Ge2SeTe in Cm, ε_biax = +1.5% in the (001) plane
functional: HSE06
a: 7.656 Å
lattice constant b: 4.119 Å
cell length c: 6.933 Å
crystallographic density Dx: 5.647 g/cm³
average nearest-neighbour interatomic distance: 2.663 Å
minimum first-shell coordination distance d_min of Se: 2.596 Å

HfTaC2 in R-3m, -3% biaxial strain in the (10-10) plane
functional: r2SCAN
a: 3.226 Å
cell length c: 15.30 Å
crystallographic density Dx: 14.20 g/cm³
average nearest-neighbour interatomic distance: 2.212 Å
minimum first-shell coordination distance d_min of Hf: 2.250 Å
maximum first-shell Hf–neighbour separation r_max: 2.290 Å
lab value: unstrained Ta0.5Hf0.5C (alloy, rock salt, Fm-3m): density 13.6 g/cm³ (X-ray diffraction)

PtNiSi2 in Pm, ε_biax = -1.6% in the (001) plane
functional: r2SCAN
a: 5.272 Å
lattice constant b: 3.407 Å
cell length c: 11.85 Å
crystallographic density Dx: 9.674 g/cm³
average nearest-neighbour interatomic distance: 2.326 Å
minimum first-shell coordination distance d_min of Ni: 2.254 Å

FeGe2F6 in P-1
functional: r²SCAN+rVV10
a: 5.013 Å
lattice constant b: 5.042 Å
cell length c: 5.738 Å
crystallographic density Dx: 3.921 g/cm³
average nearest-neighbour interatomic distance: 1.888 Å
minimum first-shell coordination distance d_min of Fe: 2.031 Å

SnGePb4 in Cm, -2% uniaxial deformation along [010]
functional: r2SCAN
a: 15.73 Å
lattice constant b: 4.606 Å
cell length c: 6.812 Å
crystallographic density Dx: 7.611 g/cm³
average nearest-neighbour interatomic distance: 2.780 Å
minimum first-shell coordination distance d_min of Sn: 2.655 Å

CH3Cl in Cmc2_1, 4.5 GPa
functional: HSE06+D3
a: 5.793 Å
lattice constant b: 4.642 Å
cell length c: 6.968 Å
crystallographic density Dx: 1.790 g/cm³
average nearest-neighbour interatomic distance: 1.219 Å
minimum first-shell coordination distance d_min of C: 1.082 Å

Ti2NbMoS8 in Pmm2, +1% uniaxial deformation along [100]
functional: r²SCAN+rVV10
a: 3.332 Å
lattice constant b: 12.13 Å
cell length c: 5.703 Å
crystallographic density Dx: 3.897 g/cm³
average nearest-neighbour interatomic distance: 2.428 Å
minimum first-shell coordination distance d_min of S: 2.417 Å

Hf2VSi2 in P4/mbm
functional: r2SCAN
a: 6.592 Å
cell length c: 3.760 Å
crystallographic density Dx: 9.432 g/cm³
average nearest-neighbour interatomic distance: 2.525 Å